Relaxed structures from a DFT study of interstitial H near the interface of Si2N2O on Si(001)

They can include metastable forms and reference structures, such as a clean host or a free molecule. Learned potentials proposed many of the starting structures, and made any amorphous part.

A periodic cell (H9N50O25Si161, charge -1), relaxed in r2SCAN:
245
Lattice="11.5491 0 0 0 11.5491 0 -0.0578 0.2343 28.0609" pbc="T T T"
O 7.346 7.466 0.098
N 11.323 0.229 0.167
N 3.5 3.333 0.357
Si 9.489 3.911 0.719
Si 6.533 11.486 0.669
Si 1.379 0.334 0.889
Si 5.099 3.7 0.919
Si 5.884 7.627 0.859
Si 1.368 7.768 0.903
Si 9.697 0.099 0.982
Si 10.48 7.806 0.985
Si 2.074 4.023 1.138
Si 1.9 9.809 2.032
Si 5.816 1.811 2.101
Si 9.624 5.871 2.075
Si 5.961 9.643 2.09
Si 9.526 2.062 2.248
Si 5.583 5.71 2.183
Si 9.757 9.674 2.245
Si 1.672 2.086 2.408
Si 1.925 5.982 2.361
Si 7.645 5.816 3.441
Si 3.9 9.759 3.373
Si 3.809 1.919 3.481
Si 7.625 1.99 3.588
Si 11.477 5.777 3.592
Si 7.786 9.617 3.562
Si 0.095 9.748 3.608
Si 11.362 2.043 3.738
Si 3.828 5.93 3.689
Si 3.835 0.047 4.88
Si 3.838 3.882 4.866
Si 7.675 3.94 4.891
Si 7.686 7.705 4.907
Si -0.01 7.767 4.911
Si 3.871 7.899 4.91
Si 7.702 11.58 4.904
Si 11.518 0.075 5.005
Si 11.482 3.95 5.042
Si 5.75 3.94 6.246
Si 1.932 0.073 6.29
Si 5.764 0.062 6.253
Si 1.934 3.898 6.266
Si 9.548 3.941 6.328
Si 1.93 7.788 6.267
Si 5.773 7.805 6.295
Si 9.61 7.751 6.29
Si 9.584 11.594 6.326
Si 1.933 1.999 7.645
Si 5.774 2.012 7.607
Si 1.948 5.83 7.608
Si 5.743 5.845 7.633
Si 9.594 1.998 7.651
Si 9.596 5.844 7.683
Si 1.906 9.7 7.652
Si 5.77 9.725 7.66
Si 9.585 9.676 7.679
Si -0.01 2.005 8.986
Si 3.858 2.026 8.989
Si 7.679 2.009 9.004
Si 0.02 5.806 8.977
Si 3.832 5.822 9.011
Si 7.66 5.84 9.021
Si -0.011 9.691 9.016
Si 3.838 9.716 9.017
Si 7.667 9.72 9.05
Si 0.017 7.724 10.322
Si 3.835 7.757 10.332
Si -0.006 0.099 10.352
Si 3.848 0.129 10.361
Si 7.683 0.121 10.396
Si 0.008 3.902 10.389
Si 3.83 3.908 10.414
Si 7.684 3.906 10.401
Si 7.658 7.766 10.36
Si 9.628 7.732 11.641
Si 9.633 0.098 11.723
Si 1.92 0.166 11.715
Si 5.733 7.727 11.708
Si 1.929 7.761 11.698
Si 5.751 0.137 11.753
Si 1.904 3.906 11.811
Si 5.758 3.88 11.776
Si 9.63 3.909 11.759
Si 1.912 9.749 12.952
Si 5.728 9.693 12.968
Si 9.672 9.654 12.96
Si 5.772 5.806 13.104
Si 1.93 5.873 13.121
Si 9.618 5.869 13.074
Si 5.729 2.013 13.244
Si 9.656 1.985 13.153
Si 1.896 2 13.251
Si 7.7 9.55 14.191
Si 3.802 9.717 14.302
Si 0.035 9.776 14.326
Si -0.024 6.042 14.432
Si 7.742 1.942 14.517
Si 3.876 5.785 14.489
Si 7.703 5.785 14.46
Si 3.797 1.988 14.7
Si 11.505 2.042 14.658
Si 3.832 7.809 15.633
Si 7.665 11.371 15.588
Si 7.673 7.762 15.719
Si -0.017 4.176 15.813
Si 0.165 8.002 15.8
Si 7.819 3.892 15.895
Si 3.786 11.444 15.9
Si 11.431 11.515 15.913
Si 3.785 3.999 16.09
Si 9.639 8.24 16.888
Si 5.846 10.676 16.871
Si 5.707 8.154 16.994
Si 5.887 3.658 17.213
Si 9.374 11.117 17.158
Si 9.734 4.423 17.303
Si 1.731 4.608 17.331
Si 2.169 7.862 17.291
Si 1.789 11.152 17.255
O 9.295 1.005 18.002
N 1.563 6.195 18.033
N 1.827 9.561 17.985
N 9.117 9.593 18.05
N 6.083 2.177 18.251
H 10.061 3.352 18.268
H 3.291 7.767 18.257
Si 9.775 6.591 18.443
O 5.46 7.237 18.371
O 1.435 3.471 18.495
N 1.919 0.691 18.608
N 6.307 4.669 18.618
Si 6.153 0.478 18.704
N 8.264 7.154 19.07
Si 1.716 2.205 19.436
Si 5.52 5.974 19.397
Si 8.85 1.451 19.482
Si 6.637 3.244 19.494
Si 8.296 8.845 19.461
N 4.845 11.211 19.587
Si 3.303 0.347 19.698
Si 1.074 6.528 19.671
N 10.99 7.039 19.666
Si 1.611 9.493 19.677
N 7.495 0.47 19.867
H 7.929 6.67 19.897
O 6.808 9.384 19.921
N 3.367 2.056 19.975
N 8.238 3.007 19.965
N 4.109 5.15 19.986
O 0.038 9.68 20.06
N 2.033 7.927 20.347
O 10.119 1.167 20.453
N 2.502 10.648 20.614
Si 4.116 3.421 20.654
Si 10.83 8.4 20.728
Si 5.495 10.005 20.723
O 5.707 3.117 20.839
N 1.32 5.308 20.802
O 6.268 6.474 20.82
N 9.204 8.777 20.946
N 0.807 2.482 20.966
Si 2.987 5.479 21.226
N 4.703 8.585 21.409
Si 7.478 0.329 21.581
Si 10.837 2.07 21.598
Si 8.419 3.261 21.676
O 10.03 3.495 21.796
Si 1.341 3.903 21.795
Si 3.04 8.133 21.782
N 3.061 3.889 21.875
N 6.007 11.13 21.974
H 7.677 4.432 22.12
Si 5.887 7.452 22.086
O -0.046 8.2 22.2
Si 2.406 10.782 22.283
N 8.693 10.973 22.342
N 8.021 1.766 22.485
N 3.04 6.588 22.506
Si 8.661 9.287 22.478
N 7.138 8.481 22.743
O 3.594 11.724 22.755
O 1.057 11.419 22.856
N 2.578 9.258 22.983
Si 5.125 0.318 23.213
N 10.735 1.422 23.223
Si 9.119 0.715 23.405
N 5.163 2.03 23.382
H 6.037 2.537 23.383
N 0.799 4.263 23.449
N 5.367 6.384 23.454
H 6.734 8.845 23.607
Si 11.08 8.078 23.753
Si 0.798 1.086 23.892
O 7.936 6.064 23.858
N 10.522 6.498 23.946
N 9.707 9.12 23.923
N 2.189 2.124 23.962
Si 3.759 5.976 23.974
Si 3.866 2.607 24.29
N 3.489 4.315 24.442
Si 11.308 5.103 24.431
Si 6.513 5.972 24.599
Si 2.186 9.36 24.636
Si 1.885 3.676 24.671
Si 9.195 5.94 24.82
N 5.409 11.352 24.813
N 0.864 8.223 24.852
N 8.507 11.569 24.908
N 9.861 4.351 25.019
H 1.777 10.695 24.956
H 5.21 10.409 25.12
O 6.545 4.473 25.224
Si 9.188 10.036 25.282
N 3.195 6.785 25.4
O 0.559 0.72 25.459
O 3.453 9.297 25.73
O 6.42 7.117 25.766
N 0.651 5.543 25.888
Si 1.5 6.989 25.874
N 4.119 2.075 25.964
Si 5.41 0.973 26.062
N 6.853 1.958 26.145
O 8.063 9.196 26.123
O 8.9 6.683 26.238
N 9.783 1.739 26.329
N 1.626 3.246 26.34
O 10.4 10.492 26.283
Si 8.246 0.982 26.367
Si 9.752 3.433 26.447
Si 10.967 0.478 26.543
Si 6.867 3.626 26.595
Si 7.685 7.704 26.598
Si 3.546 7.943 26.639
Si 2.937 2.435 27.14
Si 0.788 4.424 27.26
N 8.36 3.884 27.367
N 1.988 7.675 27.389
O 5.439 11.658 27.455
O 5.774 4.243 27.575
H 10.021 8.178 27.634
N 10.781 3.979 27.698
O 4.709 8.022 27.726
O 2.403 1.014 27.785
N 8.134 0.288 28.004

A periodic cell (H9N50O25Si161, charge -1), relaxed in r2SCAN:
245
Lattice="11.5491 0 0 0 11.5491 0 -0.0578 0.2343 28.0609" pbc="T T T"
O 7.362 7.475 0.112
N 11.331 0.22 0.17
N 3.509 3.327 0.368
Si 9.494 3.897 0.732
Si 6.542 11.474 0.672
Si 1.386 0.327 0.896
Si 5.11 3.694 0.925
Si 5.895 7.631 0.87
Si 1.375 7.77 0.915
Si 9.706 0.089 0.987
Si 10.487 7.8 0.992
Si 2.085 4.015 1.155
Si 1.906 9.807 2.042
Si 5.823 1.802 2.104
Si 9.63 5.863 2.079
Si 5.968 9.641 2.102
Si 5.592 5.706 2.184
Si 9.531 2.05 2.258
Si 9.764 9.666 2.251
Si 1.679 2.076 2.417
Si 1.932 5.978 2.366
Si 7.651 5.809 3.444
Si 3.904 9.755 3.376
Si 3.816 1.909 3.484
Si 7.63 1.979 3.594
Si 11.483 5.768 3.595
Si 7.794 9.612 3.568
Si 0.101 9.744 3.614
Si 11.367 2.034 3.745
Si 3.835 5.923 3.69
Si 3.841 3.874 4.867
Si 7.679 3.932 4.894
Si 7.691 7.698 4.909
Si -0.003 7.761 4.908
Si 3.873 7.894 4.907
Si 3.838 11.588 4.885
Si 7.707 11.572 4.913
Si 11.521 0.067 5.013
Si 11.485 3.942 5.047
Si 5.751 3.931 6.247
Si 1.936 0.065 6.295
Si 1.937 3.889 6.27
Si 9.551 3.931 6.335
Si 9.62 7.746 6.283
Si 1.934 7.781 6.265
Si 5.772 7.8 6.288
Si 5.765 11.6 6.255
Si 9.589 11.586 6.334
Si 5.771 2 7.604
Si 1.95 5.826 7.606
Si 5.739 5.844 7.623
Si 1.933 1.99 7.65
Si 9.593 1.987 7.661
Si 9.604 5.844 7.676
Si 1.909 9.69 7.654
Si 5.768 9.711 7.66
Si 9.592 9.663 7.678
Si -0.009 1.993 8.994
Si 3.859 2.015 8.991
Si 7.668 1.993 9.004
Si 0.024 5.801 8.977
Si 3.832 5.817 9.009
Si 7.66 5.849 8.995
Si -0.007 9.682 9.021
Si 3.838 9.705 9.021
Si 7.67 9.703 9.038
Si 0.021 7.717 10.33
Si 3.836 7.748 10.339
Si 3.846 0.117 10.364
Si 7.671 0.091 10.388
Si 0.011 3.899 10.387
Si 3.831 3.902 10.406
Si 7.679 3.921 10.356
Si 7.655 7.758 10.358
Si -0.005 11.634 10.362
Si 9.625 7.724 11.64
Si 1.925 0.163 11.726
Si 5.776 3.893 11.738
Si 9.606 3.902 11.716
Si 5.732 7.726 11.715
Si 1.932 7.75 11.711
Si 9.616 11.639 11.709
Si 5.748 0.113 11.755
Si 1.909 3.884 11.809
Si 9.592 5.842 13.05
Si 9.648 9.65 12.954
Si 1.92 9.74 12.965
Si 5.69 9.677 13.005
Si 9.65 1.996 13.105
Si 5.769 5.798 13.098
Si 1.942 5.851 13.122
Si 5.759 2.028 13.177
Si 1.902 1.992 13.27
Si 7.681 9.543 14.205
Si 0.023 9.815 14.305
Si 11.505 5.946 14.395
Si 3.768 9.701 14.383
Si 7.748 1.94 14.483
Si 3.886 5.758 14.507
Si 7.692 5.772 14.463
Si 3.865 1.997 14.647
Si 11.473 2.029 14.638
Si 7.694 11.379 15.583
Si 7.611 7.747 15.732
Si 3.793 7.757 15.708
Si 0.008 7.954 15.66
Si 0.011 4.12 15.845
Si 7.819 3.875 15.89
Si 3.859 11.518 15.882
Si 11.457 11.536 15.909
Si 3.8 3.939 16.082
Si 1.892 0.858 16.871
Si 9.581 8.216 16.898
Si 5.874 10.695 16.875
Si 1.877 7.679 17.076
Si 5.653 8.171 17.061
Si 5.891 3.657 17.22
Si 9.405 11.126 17.155
Si 9.74 4.405 17.302
Si 1.8 4.552 17.338
H 1.692 9.93 17.416
O 9.309 1.002 18.016
N 1.95 9.155 18.03
N 9.121 9.59 18.044
N 1.691 6.198 18.056
N 6.088 2.188 18.273
H 10.057 3.349 18.287
O 5.322 7.261 18.439
Si 9.774 6.57 18.45
N 1.885 0.756 18.639
O 1.489 3.546 18.609
N 6.303 4.687 18.624
Si 6.163 0.487 18.716
N 8.267 7.152 19.084
Si 5.503 5.971 19.427
Si 8.862 1.458 19.492
Si 1.739 2.251 19.531
Si 6.647 3.262 19.506
Si 8.307 8.849 19.463
N 11.023 7.014 19.649
N 4.848 11.209 19.584
Si 3.294 0.342 19.664
Si 1.115 6.513 19.699
Si 1.668 9.393 19.683
N 7.508 0.474 19.876
H 7.921 6.675 19.91
O 6.819 9.382 19.927
N 3.39 2.039 20.044
N 8.247 3.015 19.978
N 4.115 5.133 20.03
O 0.093 9.628 20.031
N 2.109 7.863 20.378
O 10.132 1.185 20.466
N 2.513 10.615 20.57
Si 4.138 3.409 20.708
Si 10.85 8.379 20.715
Si 5.503 10.006 20.728
N 1.334 5.308 20.844
O 6.282 6.469 20.836
O 5.736 3.132 20.865
N 9.233 8.784 20.937
N 0.815 2.496 21.029
Si 3.002 5.475 21.269
N 4.729 8.582 21.439
Si 7.492 0.327 21.588
Si 10.836 2.078 21.627
Si 8.419 3.261 21.694
O 10.029 3.501 21.825
Si 1.353 3.911 21.849
Si 3.078 8.112 21.822
N 3.072 3.886 21.918
N 6.021 11.126 21.977
H 7.676 4.429 22.142
Si 5.915 7.446 22.108
O -0.032 8.173 22.19
Si 2.411 10.776 22.245
N 8.71 10.971 22.343
N 8.029 1.761 22.498
Si 8.69 9.286 22.476
N 3.059 6.577 22.555
O 3.603 11.719 22.708
N 7.174 8.469 22.75
O 1.071 11.427 22.829
N 2.579 9.264 22.973
Si 5.122 0.311 23.204
N 10.742 1.415 23.241
Si 9.127 0.707 23.416
N 5.168 2.023 23.383
H 6.051 2.515 23.406
N 0.817 4.265 23.493
N 5.389 6.377 23.476
H 6.785 8.824 23.625
Si 11.103 8.067 23.751
Si 0.813 1.074 23.894
O 7.955 6.058 23.875
N 9.738 9.12 23.917
N 2.205 2.112 23.978
Si 3.784 5.963 24.014
N 10.539 6.493 23.966
Si 3.882 2.596 24.307
N 3.508 4.303 24.474
Si 11.326 5.106 24.472
Si 6.534 5.957 24.618
Si 2.199 9.362 24.63
Si 1.903 3.659 24.697
Si 9.212 5.934 24.839
N 0.89 8.213 24.847
N 5.396 11.345 24.805
H 1.787 10.696 24.948
N 8.514 11.553 24.913
N 9.878 4.347 25.04
H 5.21 10.398 25.109
O 6.564 4.454 25.228
Si 9.206 10.024 25.282
N 3.215 6.772 25.435
O 0.571 0.704 25.46
O 3.47 9.291 25.715
O 6.436 7.093 25.791
N 0.656 5.554 25.929
Si 1.517 6.991 25.895
N 4.13 2.062 25.979
Si 5.416 0.955 26.067
N 6.861 1.939 26.147
O 8.079 9.177 26.112
N 9.792 1.725 26.328
O 8.916 6.67 26.26
O 10.413 10.48 26.285
Si 8.256 0.967 26.372
N 1.632 3.239 26.358
Si 10.978 0.467 26.546
Si 9.763 3.419 26.461
Si 6.877 3.607 26.602
Si 7.701 7.694 26.614
Si 3.561 7.953 26.651
Si 2.948 2.428 27.156
Si 0.795 4.418 27.285
N 8.368 3.864 27.378
N 2 7.699 27.399
O 5.453 11.632 27.453
O 5.781 4.227 27.576
H 10.031 8.179 27.64
N 10.789 3.959 27.715
O 4.727 8.043 27.731
O 2.413 1.005 27.794
N 8.143 0.275 28.008

A periodic cell (H9N50O25Si161, charge +1), relaxed in r2SCAN:
245
Lattice="11.5491 0 0 0 11.5491 0 -0.0578 0.2343 28.0609" pbc="T T T"
O 7.352 7.44 0.106
N 11.323 0.216 0.186
N 3.499 3.325 0.356
Si 9.491 3.909 0.73
Si 6.535 11.476 0.707
Si 1.38 0.32 0.911
Si 5.097 3.697 0.924
Si 5.893 7.614 0.876
Si 1.357 7.757 0.91
Si 9.7 0.096 1.011
Si 10.471 7.81 0.992
Si 2.075 4.021 1.139
Si 1.902 9.802 2.038
Si 5.821 1.822 2.116
Si 9.62 5.877 2.082
Si 5.966 9.635 2.108
Si 5.583 5.705 2.198
Si 9.53 2.072 2.261
Si 9.759 9.674 2.263
Si 1.671 2.091 2.416
Si 1.92 5.98 2.368
Si 3.903 9.775 3.374
Si 3.809 1.948 3.489
Si 7.647 5.834 3.452
Si 7.63 2.02 3.6
Si 11.472 5.796 3.602
Si 7.79 9.636 3.577
Si 0.1 9.765 3.616
Si 11.364 2.071 3.749
Si 3.825 5.95 3.694
Si 3.838 0.072 4.876
Si 7.705 0.061 4.907
Si 3.834 3.913 4.88
Si 7.681 3.969 4.909
Si 7.689 7.729 4.916
Si -0.008 7.792 4.917
Si 3.874 7.926 4.91
Si 11.52 0.102 5.005
Si 11.481 3.978 5.057
Si 5.765 0.102 6.248
Si 1.937 0.117 6.281
Si 9.586 0.089 6.325
Si 1.93 3.945 6.282
Si 5.75 3.982 6.254
Si 1.935 7.834 6.264
Si 5.775 7.845 6.296
Si 9.612 7.795 6.294
Si 9.553 3.984 6.352
Si 1.932 2.038 7.645
Si 5.772 2.051 7.603
Si 1.95 5.894 7.612
Si 5.745 5.894 7.636
Si 1.914 9.754 7.641
Si 9.595 2.034 7.663
Si 9.602 5.902 7.695
Si 9.587 9.727 7.677
Si 5.773 9.772 7.656
Si -0.004 2.052 8.992
Si 3.857 2.076 8.983
Si 7.67 2.059 9.006
Si 0.028 5.909 8.988
Si 3.834 5.887 9.01
Si 7.662 5.904 9.024
Si -0.002 9.768 9
Si 3.841 9.78 9.008
Si 7.67 9.783 9.045
Si 0.023 3.983 10.346
Si 0.023 7.844 10.343
Si 3.836 7.831 10.324
Si 0.003 0.147 10.37
Si 3.853 0.187 10.361
Si 7.675 0.178 10.405
Si 3.832 3.967 10.392
Si 7.683 3.966 10.389
Si 7.659 7.839 10.357
Si 9.62 7.863 11.65
Si 1.939 0.225 11.73
Si 9.629 0.175 11.728
Si 9.656 3.996 11.703
Si 5.73 7.818 11.697
Si 1.949 7.873 11.711
Si 5.742 0.206 11.769
Si 1.901 3.98 11.773
Si 5.751 3.958 11.757
Si 9.628 5.959 13.001
Si 1.978 9.84 13.027
Si 5.697 9.763 12.995
Si 9.583 9.766 13.025
Si 9.734 2.096 13.101
Si 5.753 5.899 13.066
Si 1.921 5.951 13.068
Si 1.901 2.088 13.219
Si 5.752 2.103 13.232
Si 7.589 9.708 14.318
Si 0.021 9.855 14.276
Si 7.829 2.126 14.42
Si 3.842 5.897 14.435
Si 7.718 5.928 14.352
Si 11.518 6.023 14.378
Si 3.867 9.828 14.453
Si 0 2.084 14.671
Si 3.785 2.123 14.659
Si 7.729 11.648 15.595
Si 3.772 7.84 15.718
Si 7.594 7.809 15.727
Si 0 8.019 15.661
Si 7.89 4.086 15.774
Si 0.04 4.211 15.842
Si 11.49 11.511 15.917
Si 3.823 4.139 16.022
Si 3.843 11.664 15.976
Si 9.568 8.22 16.885
Si 5.976 0.659 17.016
Si 5.964 3.882 17.046
Si 1.861 7.846 17.09
Si 5.63 7.934 17.101
Si 9.425 11.137 17.129
Si 9.749 4.459 17.269
Si 1.831 4.623 17.333
Si 1.85 11.091 17.261
H 5.711 9.38 17.511
N 6.135 2.25 17.79
O 9.358 0.96 18.04
N 1.696 6.28 18.044
N 1.933 9.424 17.988
N 9.079 9.609 18.022
H 9.962 3.354 18.22
Si 9.78 6.572 18.446
O 1.581 3.433 18.471
O 5.291 7.066 18.465
N 1.909 0.575 18.639
N 6.36 4.603 18.608
Si 6.365 11.062 18.957
N 8.255 7.15 19.07
Si 6.627 3.042 19.273
Si 1.737 2.129 19.424
Si 8.354 8.829 19.444
Si 8.865 1.32 19.514
Si 5.549 5.819 19.472
Si 3.314 0.221 19.718
Si 1.115 6.494 19.699
N 11.007 6.978 19.674
Si 1.641 9.403 19.69
N 4.797 10.889 19.654
O 6.766 9.477 19.77
N 7.545 0.31 19.934
N 8.201 2.853 19.881
H 7.923 6.672 19.905
N 3.377 1.913 19.985
O 0.052 9.591 19.997
N 4.175 4.99 20.059
N 2.081 7.856 20.362
O 10.118 1.05 20.497
O 5.718 2.839 20.632
N 2.477 10.563 20.645
Si 4.144 3.263 20.671
Si 10.837 8.352 20.729
N 1.374 5.226 20.766
N 0.784 2.428 20.922
O 6.318 6.388 20.853
N 9.207 8.77 20.94
Si 5.389 9.866 20.941
Si 3.027 5.35 21.261
N 4.702 8.424 21.513
Si 10.82 2.017 21.595
Si 8.355 3.176 21.596
Si 7.474 0.257 21.657
O 9.967 3.423 21.72
Si 1.341 3.817 21.785
Si 3.012 8.02 21.849
N 3.062 3.75 21.874
H 7.596 4.353 22.001
N 5.992 11.051 22.047
Si 5.915 7.311 22.152
O 11.501 8.181 22.201
Si 2.371 10.708 22.312
N 8.69 10.917 22.408
N 7.996 1.712 22.488
N 3.024 6.469 22.538
Si 8.685 9.24 22.512
N 7.127 8.456 22.688
O 3.58 11.645 22.751
O 1.028 11.361 22.87
N 2.566 9.183 23.008
N 10.727 1.403 23.231
Si 5.089 0.278 23.267
Si 9.119 0.69 23.444
N 5.13 1.993 23.363
N 0.781 4.189 23.42
H 6.022 2.458 23.483
N 5.37 6.284 23.484
H 6.67 8.919 23.478
Si 11.087 8.032 23.769
Si 0.783 1.037 23.911
O 7.931 6.029 23.856
N 10.524 6.452 23.919
N 9.711 9.066 23.947
N 2.172 2.067 23.975
Si 3.756 5.902 24.02
Si 3.841 2.553 24.316
Si 11.301 5.049 24.404
N 3.462 4.255 24.453
Si 6.525 5.903 24.635
Si 1.853 3.627 24.687
Si 2.184 9.312 24.671
Si 9.2 5.908 24.815
N 0.862 8.176 24.868
N 5.385 11.321 24.855
N 8.503 11.542 24.935
N 9.856 4.317 25.014
H 1.787 10.659 24.953
O 6.561 4.402 25.226
H 5.195 10.378 25.171
Si 9.18 10.003 25.308
N 3.207 6.746 25.417
O 0.543 0.657 25.467
N 0.684 5.471 25.84
O 6.422 7.053 25.786
O 3.45 9.255 25.752
Si 1.508 6.934 25.883
N 4.115 2.041 25.981
Si 5.402 0.942 26.112
O 8.038 9.16 26.113
N 6.846 1.92 26.168
O 8.912 6.663 26.227
N 9.783 1.715 26.338
O 10.386 10.457 26.31
Si 8.247 0.957 26.402
N 1.609 3.185 26.352
Si 9.749 3.41 26.456
Si 10.96 0.446 26.569
Si 6.868 3.587 26.622
Si 7.685 7.667 26.609
Si 3.547 7.902 26.667
Si 2.933 2.407 27.163
Si 0.789 4.388 27.261
N 8.36 3.86 27.378
N 1.982 7.625 27.397
O 5.432 11.632 27.498
O 5.77 4.234 27.575
H 10.004 8.184 27.642
N 10.775 3.981 27.696
O 4.714 7.999 27.741
O 2.412 0.986 27.809
N 8.135 0.276 28.033

A periodic cell (H9N50O25Si161, charge +1), relaxed in r2SCAN:
245
Lattice="11.5491 0 0 0 11.5491 0 -0.0578 0.2343 28.0609" pbc="T T T"
O 7.355 7.468 0.116
N 11.322 0.226 0.178
N 3.497 3.328 0.366
Si 9.487 3.906 0.723
Si 6.535 11.476 0.678
Si 1.378 0.327 0.901
Si 5.098 3.696 0.924
Si 5.889 7.624 0.875
Si 1.359 7.764 0.915
Si 9.696 0.094 0.993
Si 10.473 7.804 0.995
Si 2.071 4.019 1.147
Si 1.895 9.804 2.042
Si 5.811 1.807 2.106
Si 9.618 5.867 2.081
Si 5.959 9.64 2.103
Si 5.582 5.704 2.191
Si 9.521 2.06 2.254
Si 9.753 9.67 2.255
Si 1.667 2.082 2.417
Si 1.918 5.977 2.37
Si 7.641 5.811 3.447
Si 3.896 9.756 3.378
Si 3.805 1.915 3.485
Si 7.62 1.987 3.592
Si 11.468 5.773 3.599
Si 7.783 9.616 3.571
Si 0.09 9.745 3.617
Si 11.355 2.041 3.744
Si 3.823 5.926 3.693
Si 3.827 0.044 4.883
Si 3.83 3.879 4.869
Si 7.668 3.936 4.896
Si 7.679 7.702 4.912
Si 11.53 7.764 4.915
Si 3.865 7.897 4.912
Si 7.695 11.58 4.91
Si 11.508 0.073 5.011
Si 11.472 3.946 5.049
Si 5.74 3.938 6.248
Si 1.924 0.072 6.291
Si 5.755 0.061 6.254
Si 1.924 3.895 6.27
Si 9.538 3.936 6.336
Si 1.923 7.788 6.266
Si 5.766 7.804 6.297
Si 9.601 7.751 6.293
Si 9.575 11.595 6.332
Si 1.919 1.996 7.648
Si 5.759 2.01 7.605
Si 1.938 5.832 7.604
Si 5.733 5.844 7.632
Si 9.579 1.994 7.662
Si 9.584 5.844 7.683
Si 1.897 9.7 7.652
Si 5.76 9.725 7.661
Si 9.574 9.677 7.682
Si 3.845 2.025 8.988
Si 7.655 2.008 9.009
Si 11.527 1.999 8.991
Si 0.01 5.812 8.97
Si 3.82 5.822 9.007
Si 7.648 5.839 9.021
Si 3.828 9.717 9.016
Si 11.528 9.694 9.016
Si 7.656 9.724 9.051
Si 0.003 7.728 10.319
Si 3.822 7.758 10.327
Si -0.019 0.093 10.363
Si 3.835 0.129 10.361
Si 7.661 0.122 10.403
Si -0.003 3.91 10.374
Si 3.816 3.909 10.405
Si 7.663 3.907 10.402
Si 7.644 7.767 10.354
Si 9.611 7.734 11.635
Si 9.612 0.109 11.728
Si 1.914 0.169 11.721
Si 9.621 3.906 11.739
Si 5.72 7.726 11.7
Si 1.917 7.764 11.691
Si 5.727 0.137 11.765
Si 1.888 3.909 11.794
Si 5.734 3.89 11.776
Si 9.585 5.86 13.05
Si 1.902 9.746 12.955
Si 5.693 9.681 12.973
Si 9.623 9.657 12.954
Si 5.746 5.819 13.108
Si 1.912 5.873 13.104
Si 1.879 2.016 13.242
Si 5.724 2.023 13.24
Si 9.682 2.004 13.153
Si 7.65 9.539 14.207
Si 3.783 9.704 14.332
Si -0.001 9.829 14.287
Si 11.494 5.987 14.393
Si 7.757 1.993 14.484
Si 3.845 5.787 14.492
Si 7.682 5.755 14.452
Si 3.78 2.035 14.675
Si -0.028 2.051 14.692
Si 7.764 11.422 15.525
Si 7.656 7.727 15.717
Si 3.718 7.795 15.696
Si -0.022 7.997 15.665
Si 7.828 3.894 15.923
Si 0.007 4.191 15.859
Si 3.724 11.493 15.856
Si 11.444 11.502 15.943
Si 3.811 4.018 16.105
Si 5.864 11.107 16.753
Si 9.577 8.225 16.93
Si 5.637 7.85 16.99
Si 1.831 7.861 17.103
H 5.781 9.528 17.233
Si 9.386 11.131 17.184
Si 5.904 3.685 17.257
Si 9.746 4.422 17.333
Si 1.798 4.642 17.344
Si 1.811 11.107 17.278
O 9.28 1.016 18.012
N 1.682 6.302 18.045
N 1.908 9.445 17.987
N 9.09 9.599 18.048
N 6.074 2.224 18.301
H 10.08 3.353 18.297
O 5.279 7.173 18.43
O 1.507 3.498 18.503
Si 9.771 6.579 18.481
N 1.932 0.657 18.614
N 6.34 4.702 18.653
Si 6.148 0.543 18.78
N 8.251 7.159 19.082
Si 1.733 2.201 19.44
Si 8.859 1.462 19.505
Si 6.659 3.276 19.542
Si 5.499 5.928 19.482
Si 8.296 8.851 19.484
N 4.86 11.194 19.581
Si 3.316 0.329 19.719
Si 1.11 6.546 19.706
N 11.014 7.035 19.664
Si 1.654 9.445 19.697
N 7.5 0.482 19.888
H 7.896 6.679 19.905
O 6.803 9.383 19.902
N 3.38 2.032 19.983
N 8.257 3.018 19.991
N 4.105 5.101 20.024
O 0.072 9.646 20.022
N 2.103 7.902 20.349
O 10.131 1.152 20.453
N 2.522 10.616 20.611
Si 4.119 3.384 20.702
Si 10.84 8.4 20.735
Si 5.512 9.999 20.75
N 1.335 5.297 20.796
N 0.809 2.473 20.947
O 5.72 3.117 20.873
O 6.275 6.469 20.852
N 9.219 8.788 20.948
Si 2.992 5.45 21.267
N 4.727 8.577 21.43
Si 7.493 0.334 21.611
Si 10.851 2.046 21.608
Si 8.446 3.262 21.713
O 10.058 3.481 21.801
Si 1.329 3.885 21.806
Si 3.075 8.118 21.819
N 3.046 3.856 21.897
N 6.019 11.133 21.983
H 7.709 4.44 22.149
Si 5.903 7.447 22.132
O -0.027 8.2 22.196
Si 2.418 10.769 22.289
N 8.712 10.973 22.347
N 8.04 1.765 22.505
N 3.053 6.57 22.528
Si 8.682 9.29 22.497
O 3.608 11.731 22.706
N 7.158 8.485 22.752
O 1.07 11.414 22.846
N 2.598 9.251 22.996
Si 5.123 0.32 23.223
N 10.752 1.407 23.228
Si 9.137 0.706 23.428
N 5.16 2.032 23.385
N 0.797 4.247 23.449
H 6.043 2.522 23.453
N 5.375 6.384 23.48
H 6.772 8.84 23.63
Si 11.096 8.07 23.76
Si 0.813 1.07 23.906
O 7.939 6.067 23.871
N 10.527 6.493 23.94
N 9.729 9.119 23.926
N 2.195 2.113 23.971
Si 3.769 5.966 24.011
Si 3.868 2.598 24.315
Si 11.309 5.095 24.433
N 3.488 4.306 24.454
Si 6.522 5.96 24.627
Si 1.881 3.668 24.685
Si 2.196 9.354 24.655
Si 9.203 5.939 24.829
N 5.394 11.345 24.815
N 0.877 8.213 24.854
H 1.789 10.695 24.949
N 8.511 11.555 24.915
N 9.862 4.346 25.019
H 5.213 10.397 25.12
O 6.547 4.454 25.224
Si 9.198 10.025 25.296
N 3.204 6.782 25.42
O 0.564 0.699 25.466
O 3.456 9.293 25.747
O 6.427 7.097 25.794
N 0.667 5.525 25.878
Si 1.507 6.978 25.886
N 4.122 2.065 25.979
Si 5.409 0.959 26.078
N 6.852 1.942 26.147
O 8.068 9.181 26.117
O 8.914 6.678 26.249
N 9.786 1.731 26.324
N 1.623 3.229 26.349
O 10.406 10.482 26.294
Si 8.249 0.973 26.378
Si 9.752 3.426 26.45
Si 10.971 0.47 26.555
Si 6.866 3.611 26.602
Si 7.696 7.694 26.618
Si 3.547 7.941 26.663
Si 2.936 2.425 27.157
Si 0.788 4.413 27.268
N 8.36 3.873 27.369
N 1.984 7.669 27.4
O 5.443 11.637 27.463
O 5.771 4.231 27.577
H 10.015 8.181 27.644
N 10.778 3.978 27.699
O 4.713 8.021 27.743
O 2.405 1.004 27.798
N 8.136 0.281 28.012
